Computed values

HSE06+D3 gives PNO2F6 (C2/m) (+1% (001) biaxial strain) a computed smallest direct gap of 5.719 eV, an energy relative to the unstrained cell of -0.309 meV/atom and a mean in-plane stress, positive in tension of 0.306 GPa.
PBEsol predicts that LaRuPb (P4/nmm) has a computed band gap of 0.00 eV.
SCAN+rVV10 gives TaVPt2Se8 (P-1) a density of states within about 0.4 eV of the Fermi level of 0.329 states/eV per atom, a spin polarisation near the Fermi level of 50.50 % and a largest spin moment on one atom of 1.826 μB.
PBEsol predicts that Y4Ge3 (I-43d) (under 1.5 GPa pressure) has a density of states within about 0.4 eV of the Fermi level of 0.432 states/eV per atom.